Q: What does DFT (LDA) give for Ag2HgGeS2Te2 (space group Fmm2)?
A: The density of states within about 0.2 eV of the Fermi level is 0.106 states/eV per atom.

Q: What does rMS-RPBEl give for a slab model of the (110) surface of ordered PdIn0.5Al0.5 (about 9 Å thick)?
A: The density of states within about 0.2 eV of the Fermi level is 0.335 states/eV per atom.

Task: estimate the DFT-r2SCAN result for the (001) surface of uranium dodecaboride (space group Fm-3m) (11.1 Å film).
Answer: density of states within about 0.2 eV of the Fermi level 0.334 states/eV per atom

Q: What does DFT-HSE06 give for the (001) surface of Fe-Ir-Rh compound Fe2IrRh6 (space group C2/m) (12.9 Å film)?
A: The density of states within about 0.2 eV of the Fermi level is 0.666 states/eV per atom, the spin polarisation near the Fermi level is -0.58 % and the largest spin moment on one atom is 3.652 μB.

Q: What does DFT-PBEsol give for the (001) surface of TaPt2 (space group Cmcm) (11.8 Å film)?
A: The density of states within about 0.2 eV of the Fermi level is 0.520 states/eV per atom.

Task: estimate the r2SCAN+SOC result for the (001) surface of iridium indium oxide IrInO4 (space group P21/c) (10.5 Å film).
Answer: density of states within about 0.2 eV of the Fermi level 0.309 states/eV per atom

Task: estimate the DFT-HSE06 result for a slab model of the (100) surface of Hf-Co-In compound Hf2Co2In (about 7 Å thick (on the ordered crystal's own axes), with Ir for the outermost Co).
Answer: density of states within about 0.2 eV of the Fermi level 0.523 states/eV per atom

Task: estimate the TM result for MgAuZn2 (space group I-4m2).
Answer: density of states within about 0.2 eV of the Fermi level 0.247 states/eV per atom and mean Fermi velocity 10.78 10⁵ m/s